formula & space group & case & method & remark & result \\
\hline
tetragonal Rh2TiSi & #139 & neutral antisite Ti on the Rh sublattice, simulation box of 32 atoms & hybrid DFT (HSE06) & - & density of states within about 0.4 eV of the Fermi energy 0.234 states/eV per atom \\
Zr3Pd12In & P4/mmm & neutral Zr vacancy (site 1 of 2), 32-atom cell & optB88-vdW & - & density of states within about 0.4 eV of the Fermi energy 0.572 states/eV per atom \\
orthorhombic In4CuAg & #69 & neutral interstitial Ag, simulation box of 24 atoms & hybrid DFT (HSE06) & doubtful & density of states within about 0.4 eV of the Fermi energy 0.255 states/eV per atom \\
tetragonal Au3MgBa2Ge4 & #115 & - & r2SCAN+D3(BJ)-ATM+SOC & - & density of states within about 0.4 eV of the Fermi energy 0.354 states/eV per atom \\
cubic Al4Co3Pt & #229 & - & HSE12s & - & density of states within about 0.4 eV of the Fermi energy 0.242 states/eV per atom; spin polarization ratio near the Fermi energy -17.21 %; highest spin moment of any atom 1.528 μB \\
half-Heusler RhMnSb & - & - & LAK & - & density of states within about 0.4 eV of the Fermi energy 0.567 states/eV per atom; spin polarization ratio near the Fermi energy 9.05 %; highest spin moment of any atom 4.066 μB \\
AgPd5Al & P1 & - & WC & - & density of states within about 0.4 eV of the Fermi energy 0.666 states/eV per atom \\
rhombohedral VTi4C2N3 & #160 & As at the N position (site 3 of 3), 1 out of 12 & DFT-LDA & - & density of states within about 0.4 eV of the Fermi energy 0.379 states/eV per atom \\
NiAl2O4 & I41/amd & C substituting for O, 1 in 16 & hybrid DFT (HSE06) & doubtful: the cell isn't fully relaxed & density of states within about 0.4 eV of the Fermi energy 0.000 states/eV per atom; net magnetic moment of the simulation cell (spin only) 6 μB; highest spin moment of any atom 1.730 μB \\
orthorhombic Al6CuCo & #47 & - & DFT (PBEsol) & - & density of states within about 0.4 eV of the Fermi energy 0.454 states/eV per atom \\
rhombohedral MoTi4C5 & #166 & - & r2SCAN+SOC & - & density of states within about 0.4 eV of the Fermi energy 0.244 states/eV per atom \\
tetragonal VW2Ta2C5 & #139 & neutral O in an interstitial position, simulation box of 50 atoms & BEEF-vdW & doubtful: the cells may differ in a second way, such as a distortion that only some of them made, so their differences needn't come from the stated change & density of states within about 0.4 eV of the Fermi energy 0.436 states/eV per atom \\
hexagonal Al2RuHf6 & #189 & neutral antisite Ru on the Al sublattice, simulation box of 27 atoms & MS-PBEl & - & density of states within about 0.4 eV of the Fermi energy 0.968 states/eV per atom \\
monoclinic Al8CuRh2 & #12 & - & DFT (r2SCAN) & - & density of states within about 0.4 eV of the Fermi energy 0.279 states/eV per atom \\
trigonal Mo3NbSe6Te2 & #156 & - & hybrid DFT (HSE06) & - & density of states within about 0.4 eV of the Fermi energy 0.214 states/eV per atom \\
tetragonal Bi4Ag3YBa2 & #115 & neutral Ag vacancy (5-fold site), simulation box of 30 atoms & HSE03 & - & density of states within about 0.4 eV of the Fermi energy 0.328 states/eV per atom \\
tetragonal Ga12ZrSc3 & #123 & - & DFT (PBEsol) & - & density of states within about 0.4 eV of the Fermi energy 0.359 states/eV per atom \\
tetragonal Zn2Rh5Ti & #139 & neutral Rh vacancy (next to 8 Rh and 4 Ti), simulation box of 32 atoms & HSE12s & - & density of states within about 0.4 eV of the Fermi energy 0.469 states/eV per atom \\
triclinic GeBiTe3 & #2 & - & hybrid DFT (HSE06) & - & density of states within about 0.4 eV of the Fermi energy 0.457 states/eV per atom \\
Hf4Ti3CN6 & R3m & S substituting for N (site 2 of 6), 16.7% S & DFT (PBEsol) & - & density of states within about 0.4 eV of the Fermi energy 0.380 states/eV per atom \\
monoclinic Cd4Pt2Y3 & #12 & - & TASK & - & density of states within about 0.4 eV of the Fermi energy 0.386 states/eV per atom \\
trigonal Zr2O & #149 & neutral Zr vacancy (site 1 of 2), simulation box of 36 atoms & vdW-DF3-opt1 & - & density of states within about 0.4 eV of the Fermi energy 0.513 states/eV per atom \\
orthorhombic MoW2Nb2Ta & #38 & - & hybrid DFT (HSE06) & - & density of states within about 0.4 eV of the Fermi energy 0.605 states/eV per atom \\
tetragonal Rh2SrB2N & #139 & K at the Sr position, 1 out of 5 & v2-sregTM & - & density of states within about 0.4 eV of the Fermi energy 0.331 states/eV per atom \\